Computed values

With r²SCAN, we obtain for substitutional S on an Mo site at the coincidence interface between tetragonal MoSi₂(110) and TiN(001) (site of lowest segregation energy, one solute atom per 1.06 nm², near-coincidence match of 6:12 surface cells, in-plane rotation 1.7°, misfit accommodated by straining TiN 2.7% and -3.8%) (remark: an idealized interface, with no sites tried inside the TiN) a shortest S–Si interatomic distance involving the solute of 2.21 angstrom, a shortest S–Ti interatomic distance involving the solute of 2.37 angstrom, a shortest S–N interatomic distance involving the solute of 2.94 angstrom, a QTAIM charge of the S solute of -1.38 e and a S solute Voronoi volume of 16.1 Å³.